Simulation summary

| Formula | Space group | System | Functional | Remark | Result |
|---|---|---|---|---|---|
| Ti3Ba3PO8 | P1, #1 | long dopant–dopant distance | HSE06 | - | theoretical width of the largest electronic gap close to EF 1.798 eV; theoretical highest occupied to lowest unoccupied eigenvalue gap 1.798 eV |
| PdLi2I6 | - | K incorporated on the Li sublattice in a sheet, site fraction 1/8 | HSE06 | - | theoretical width of the largest electronic gap close to EF 1.485 eV; theoretical highest occupied to lowest unoccupied eigenvalue gap 1.485 eV |
| InAl2B2As5 | Cm | (010) surface, 5.6 Å film | PBEsol | - | valence band maximum below the vacuum level 5.13 eV |
| NiFe3 | I4/mmm, #139 | Au incorporated on the Fe sublattice (site 1 of 2), site fraction 1/27 | PBEsol+DMFT | - | largest long-lived d-shell local moment in the paramagnetic state 1.738 μB; max. instantaneous d moment 2.352 μB |
| InAg2Au6(010) slab | C2/m, #12 | 4.2 Å thick film | r2SCAN | - | work function φ 4.80 eV |
| Y2Cu3Al2 | C2/m | - | LDA | - | average volume per atom 17.1 Å3/atom |
| Ga2PdY2 | C2/m, #12 | Zn incorporated on the Ga sublattice (4-fold site), 8.33% Zn doping | SOGGA11 | - | near-Fermi-level density of states (DOS, window half-width ≈ 0.4 eV) 0.682 states/eV per atom |
| GaCu2Ti(110) slab | Fm-3m, #225 | 4.2 Å thick film | HSE03 | - | work function φ 4.22 eV |
| B4NP2As(010) slab | Cm, #8 | 6.1 Å thick film | HSE06 | doubtful: it includes the strain energy of another functional's geometry | surface energy 0.49 J/m^2 |
| Cu2LaF6 | C2/m, #12 | - | HISS | - | magnetic moment 0.11 Bohr magnetons per atom |
| Al5Rh4Nb | P4/mmm, #123 | Hf incorporated on the Nb sublattice, site fraction 1/4 | r2SCAN | - | near-Fermi-level density of states (DOS, window half-width ≈ 0.4 eV) 0.314 states/eV per atom |
| La2Ni2In | P4/mbm | (100) surface, 7.5 Å film | r2SCAN | - | surface energy 1.11 J/m^2 |